formula, method, remark, E(step foot) − E(terrace) [eV]
Mg monomer at an A step (square microfacet) on Re(0001), RPBE, -, -0.555
one Fe adatom at the triangular-microfaceted B step of the Ir(111) surface, RPBE, -, -0.645
a single Sb adatom at a close-packed step of fcc Co(100), RPBE, -, -0.271
isolated Cu adatom at a close-packed step edge of Pt(100), r²SCAN+rVV10, the program warned about an electronic state, -0.137
isolated Co adatom at a close-packed step edge of Mo(110), DFT-PBEsol, functionals disagree on its spin, -0.469
one Au adatom at the triangular-microfaceted B step of the Rh(111) surface, DFT-PBEsol, -, -0.712
a single Zn adatom at a close-packed step of Ni(100), RPBE, -, -0.316
"single Al adatom at an Mn-substituted B-type step of Al(111), with every second edge atom replaced by Mn", RPBE, the added element's arrangement is assumed, -0.737
Ni monomer at an A step (square microfacet) on Os(0001), RPBE, -, -0.931
one Ag adatom at the triangular-microfaceted B step of the Zn(0001) surface, DFT-PBEsol, -, -0.913